Computed values

We ran DFT (PBE) on trigonal HgSiNP (P3m1, no. 156) (+1.5% axial strain in the [11-20] direction) and found that its lowest optical phonon frequency at Γ (imaginary shown as negative) is 61.65 cm-1.